Calculated properties

Compound  Space group  System  Method  Remark  Result
ordered Ga0.125Al0.875N  Cm  S-for-N substitution, ordered compound, not a random alloy, Wyckoff site 4b, 4 × Al at d_avg = 1.89 Å  r2SCAN with HSE06 band edges  a lower state may be missing; a further charge may be stable; this method missed its lab check  highest stable charge state 1 e; lowest stable charge state 0.00 e
h-BN  P63/mmc  Cu on B's site  HSE06  this method missed its lab check  highest stable charge state 1 e; lowest stable charge state -2 e
β-Si3N4  P63/m  S-for-N substitution, 2c site, 3-fold coordinated by silicon, average site–Si distance 1.73 Å  r2SCAN with HSE06 band edges  this method missed its lab check  highest stable charge state 1 e; lowest stable charge state -1 e
LiNbO3-type LiTaO3  -  Sb-for-Ta substitution  DD-RSH-CAM  the carriers may be the host's own; a charge may not be stable  highest stable charge state 2 e
zinc-blende GaP  -  Zn-for-Ga substitution  r2SCAN with HSE06 band edges  this method missed its lab check  highest stable charge state 0.00 e; lowest stable charge state -1 e
B1 MgO  -  Mn interstitial  r2SCAN with HSE06 band edges  a lower state may be missing; the guest may have taken a host atom's site; a further charge may be stable  highest stable charge state 4 e
Si2ON2  Cmc21  Fe on Si's site  DD-RSH-CAM  the carriers may be the host's own; a charge may not be stable; this method missed its lab check  highest stable charge state 2 e
YAl3N4  Cm  Ni-for-Y substitution, alloy with ordered site occupancies  r2SCAN with HSE06 band edges  a charge may not be stable; the carriers may be the host's own; this method missed its lab check  highest stable charge state 4 e
zinc-blende Ge0.5Si0.5  -  Ce-for-Ge substitution  r2SCAN with HSE06 band edges  not checked against measurements  highest stable charge state 1 e; lowest stable charge state -1 e
an adatom of H on free-standing monolayer 2H-MoSe2  -  -  HSE06  -  most positive stable charge state 1 e; most negative stable charge state -1 e
t-HfO2  -  N-for-O substitution  DD-RSH-CAM  a further charge may be stable; this method missed its lab check  highest stable charge state 5 e; lowest stable charge state -1 e
ZnInGaO4  R3m  vanadium-for-Ga substitution  r2SCAN with HSE06 band edges  this method missed its lab check  highest stable charge state 2 e; lowest stable charge state 0.00 e
HfZrO4  Cmmm  Sb on Hf's site  DD-RSH-CAM  this method missed its lab check  highest stable charge state 1 e; lowest stable charge state -1 e
wurtzite AlN  P63mc  Mn interstitial  HSE06  a lower state may be missing; this method missed its lab check  highest stable charge state 3 e; lowest stable charge state -1 e
AlSb  F-43m  N on Sb's site  HSE06  -  highest stable charge state 0.00 e
zinc-blende GaAs  -  Cu-for-Ga substitution  HSE06  a further charge may be stable; this method missed its lab check  highest stable charge state 0.00 e; lowest stable charge state -2 e
alpha-GeTe  -  Ru-for-Ge substitution  DD-RSH-CAM  a charge may not be stable; this method missed its lab check  highest stable charge state 0.00 e; lowest stable charge state -3 e
hexagonal CdS  -  Cl-for-S substitution  DD-RSH-CAM  this method missed its lab check  highest stable charge state 1 e; lowest stable charge state 0.00 e
4H-SiC  P63mc  P on Si's site, on the 2a site with 4 C neighbours at a mean 1.88 Å  HSE06  this method missed its lab check  highest stable charge state 1 e; lowest stable charge state 0.00 e
zinc-blende InAs  F-43m  I on As's site  HSE06  a further charge may be stable; this method missed its lab check  highest stable charge state 2 e; lowest stable charge state 0.00 e
c-In2O3  -  B interstitial  HSE06  a lower state may be missing; this method missed its lab check  highest stable charge state 3 e; lowest stable charge state 0.00 e
zircon-type HfSiO4  -  B interstitial  r2SCAN with HSE06 band edges  a lower state may be missing  highest stable charge state 3 e; lowest stable charge state -3 e
rutile SnO2  -  vanadium-for-Sn substitution  DD-RSH-CAM  this method missed its lab check  highest stable charge state 1 e; lowest stable charge state -1 e
zinc-blende InSb  F-43m  Cu-for-In substitution  HSE06  a further charge may be stable; this method missed its lab check  highest stable charge state 0.00 e
sapphire (Al2O3)  -  Nb-for-Al substitution  r2SCAN with HSE06 band edges  -  highest stable charge state 2 e; lowest stable charge state -1 e
rutile (TiO2)  -  B-for-Ti substitution  r2SCAN with HSE06 band edges  a further charge may be stable; this method missed its lab check  highest stable charge state 3 e; lowest stable charge state -1 e
ordered In0.125Al0.875N  Cm  Mo-for-Al substitution, ordered compound, not a random alloy, Wyckoff site 4b, 4 × N at d_avg = 1.90 Å  r2SCAN with HSE06 band edges  -  highest stable charge state 3 e; lowest stable charge state 0.00 e
2H-MoTe2  -  Sb-for-Mo substitution  HSE06  this method missed its lab check  highest stable charge state 1 e
cubic diamond (C)  -  Ag interstitial  DD-RSH-CAM  a lower state may be missing; a further charge may be stable; this method missed its lab check  highest stable charge state 1 e; lowest stable charge state -1 e
1T-HfS2  P-3m1  interstitial Zn  r2SCAN+rVV10 with HSE06 band edges  a further charge may be stable; a lower state may be missing  highest stable charge state 2 e; lowest stable charge state 0.00 e
cubic SrTiO3  Pm-3m  La-for-Ti substitution  r2SCAN with HSE06 band edges  this method missed its lab check  highest stable charge state 1 e; lowest stable charge state -1 e
As2Se3  C2/m  B-for-As substitution, 4i lattice site, nearest-neighbour shell of 6 Se atoms, mean separation 2.69 Å  r2SCAN+rVV10 with HSE06 band edges  a further charge may be stable; a charge may not be stable; this method missed its lab check  highest stable charge state 0.00 e; lowest stable charge state -2 e